formula; system; theory; remark; result
clean tungsten (110) surface; "reaction HfCpCl3 → C5H4Cl3Hf* + H* (by C-H scission; HfCpCl3 = trichloro(cyclopentadienyl)hafnium) at a full inhibitor layer of butanethiol (bound by BuSH → C4H9S* + ½ H2; 6.1 per nm²), less one molecule per cell,, 1.48 nm² periodic slab, gas held at 10 Pa"; transition-state theory on optB88-vdW//r²SCAN+rVV10; "not checked against measurements; assumes that the H is carried off; the inhibitors move aside, over an unknown barrier; the reference layer relaxed to a lower form; with estimated vibrations"; "log10 of the net rate per site in s⁻¹, ignoring competing reactions (150 °C) -14.5; log10 of the net rate per site in s⁻¹, ignoring competing reactions (250 °C) -12.1; log10 of the net rate per site in s⁻¹, ignoring competing reactions (350 °C) -10.4"
amorphous SiO2 surface bearing 4.1 OH groups per nm²; "reaction O-[C10H23Si]* + HfCl4 → O-HfCl3* + [C10H23Si]Cl at a full inhibitor layer of (dimethylamino)dimethyl(octyl)silane (bound by SiMe2(nOct)(NMe2) + H* → SiC10H23* + C2H7N; 2.8 per nm²), less one molecule per cell,, lateral cell area: 1.45 nm²"; optB88-vdW//r²SCAN+rVV10; "not checked against measurements; an unconfirmed saddle; one patch of a glass that a learned potential made; the reference layer relaxed to a lower form; the slab has a lower form"; "transition-state energy (relative to the separated reactants) 1.13 eV; activation barrier (from the adsorbed state) 2.08 eV"